Simulation summary

1. elementary step CH3NH2* → CH2NH2* + H* on the Si-terminated (011) surface of PtSi (axes b < a < c): harmonic transition-state theory on RPBE//rev-vdW-DF2 (remark: the barrier may be too low, as DFT didn't follow the whole path; a much lower path may exist) 200 °C forward rate constant, log10(k/s⁻¹) -1.4, 300 °C forward rate constant, log10(k/s⁻¹) 1.2, 400 °C forward rate constant, log10(k/s⁻¹) 3.1, lg(k_rev/s⁻¹) at 300 °C, site-normalised, unit coverages 1.2, log10 of the reaction probability per gas-surface collision at 300 °C -8.4
2. the reaction cyclo[CH(SiH2)CHCHCHCH]* → cyclo[CH(SiH)CHCHCHCH]* + H* on Co/Si-terminated CoSi(100): RPBE//rev-vdW-DF2 (remark: the top lies below the separated reactants or products) forward activation barrier from the adsorbed reactant 0.10 eV
3. wurtzite GaN, point defect Li_Ga, ground-state structure at each charge state q: DFT-HSE06 (remark: not checked against measurements) V_rel (q = -1, EF = VBM) 2.5 Å^3, relaxation volume (charge state -1, electron reservoir at the CBM) -3.6 Å^3, change in formation energy per unit tensile biaxial strain in the (001) plane for charge state -1 with the Fermi level at the valence band maximum -61 meV/%, first derivative of the defect formation energy with respect to tensile strain, [100] uniaxial stress, q = -1, Fermi level pinned at the top of the valence band -21 meV/%
4. molecularly adsorbed 1,3-cyclohexadiene on Ru (10-15), 1.35 nm² cell, chd: 1,3-cyclohexadiene: rev-vdW-DF2 (remark: a forced packing, past saturation) Φ(θ = 3.7 nm⁻²) 3.40 eV, q_Bader per adsorbate (average, 3.7 nm⁻²) -0.46 e
5. adlayer of EtCp on Al/Co-terminated CoAl(110), in-plane cell area 0.91 nm²: rev-vdW-DF2 Φ(θ = 1.1 nm⁻²) 4.20 eV, q_Bader per adsorbate (average, 1.1 nm⁻²) -0.72 e, Φ(θ = 2.2 nm⁻²) 3.83 eV, q_Bader per adsorbate (average, 2.2 nm⁻²) -0.94 e, Φ(θ = 4.4 nm⁻²) 3.64 eV, q_Bader per adsorbate (average, 4.4 nm⁻²) -0.79 e
6. second intermediate species in Si–N bond rupture through attack of OH⁻ on Si(NH2)2F-NH2 (a molecular model of silicon nitride) in aqueous medium, 3 further explicit waters, etchant at 1 mol/L, associative path; at this point: adduct: B3LYP-D4/C-PCM distance between the central Si and the leaving N 1.728 Å, internuclear separation R(Si–O) of the new bond 1.663 Å, ∠(new ligand–central atom–leaving group) 119 deg
7. near-interfacial V_O defect with one Cl atom added, a-Al2O3 on a-InGaZnO4, z = 2.4 Å into amorphous InGaZnO4, with z = 0 at interface 1: DFT-r2SCAN (remark: one site in one model; a nearby site is lower; a lower state of another sort isn't counted; a lower structure may be missing; not checked against measurements) binding energy Eb referenced to an isolated Cl atom, positive for a bound state, for the Fermi level at the valence band maximum of amorphous InGaZnO4 2.05 eV, energy released on binding a free Cl atom, with the Fermi level at mid-gap of amorphous InGaZnO4 2.81 eV, E_bind of Cl (isolated-atom reference, positive = stable against loss of the atom), EF at the amorphous InGaZnO4 CBM 3.56 eV
8. Si(111), with one Cl on each top Si atom, etch step Cl2(g) → Cl (held as an anion, near the surface but with no covalent bond to it) + Cl (on its neighbour Si and the site's own Si), with the surface's Si-Si (the named bond) parted (the first reaction of Cl2 near the Si-Si back bond of (*Si)2SiCl2; once the site has reacted with 1 Cl2), 1.15 nm² cell: transition-state theory on HSE06-D3(BJ)//r²SCAN+rVV10 (remark: r2SCAN+rVV10 missed its lab check on barriers; an adsorbed atom starts beneath the surface; another bond may react more easily; includes the strain of a crowded layer) log10 of the reaction rate per free site (s⁻¹) from the gas at 1 Torr and 25 °C -17.8, log10 of the reaction rate per free site (s⁻¹) from the gas at 1 Torr and 250 °C -9.0, log10 of the reaction rate per free site (s⁻¹) from the gas at 1 Torr and 600 °C -4.2, base-10 logarithm of the forward rate constant in s⁻¹ at 25 °C, with the adsorbed state as the initial state -11.3, base-10 logarithm of the forward rate constant in s⁻¹ at 250 °C, with the adsorbed state as the initial state -1.4
9. beta-Si3N4 (space group P6_3/m), point defect Hg_Si, ground-state structure at each charge state q: DD-r²SCAN (remark: not checked against measurements) (2-/1-) CTL above the VBM 2.11 eV, d(ET − EV)/dp, -1/-2 level 12 meV/GPa, ∂(E_CBM − ε(-1/-2))/∂P 2 meV/GPa
10. AlN(0001) with 0.75 ML NH2 + 0.25 ML NH3 on the surface Al atoms, reaction N-H* + Ru(EtCp)(NC4H4) → N-Ru(EtCp)* + pyrrole (Ru(EtCp)(NC4H4) = (ethylcyclopentadienyl)(pyrrolyl)ruthenium), A = 1.00 nm² per cell: r²SCAN+rVV10 (remark: this method missed its lab check on barriers; a higher saddle may lie on the way; other bonds change too; the polar slab has an unscreened field) ETS − EIS, with the adsorbed state as initial state (IS) 2.20 eV, apparent activation energy relative to the separated reactants 1.40 eV
11. amorphous Al2O3 sandwiched between Mo(110) electrodes with 6.2 additional O atoms/nm², O atom (bonded to 3 Al at 1.73 to 1.95 Å; 3.4 Å into the amorphous Al2O3 from the electrode's outer plane) in a stack: r²SCAN ΔSCF (remark: atoms' shifts narrowly missed their lab check; one small model of the interface; the stack has a lower, rebuilt form; the shift's zero is unsure by a few tenths of an eV) O 1s core-level shift with respect to the mean binding energy in a-Al2O3 3–5.5 Å from the metal -0.46 eV
12. ZnO (P63mc) at a doping level of 1.2×10²¹ cm⁻³ (2.78% substitution of Zn by Sb), periodic dopant array, charge state q = 0, cell fixed to the undoped r2SCAN lattice, local symmetry 3m, no SOC: HSE06 on r²SCAN geometries (remark: not checked against measurements; another form is close in energy, and other methods may prefer it) doped-to-undoped band velocity ratio at the Fermi surface, corrected for supercell band folding 0.88, spectral weight of the unfolded band at the Fermi surface 76 %, contribution of antimony orbitals to the band on the Fermi surface (FS) 6.8 %, percentage contribution of the replaced atom to the undoped band at the Fermi level 1.3 %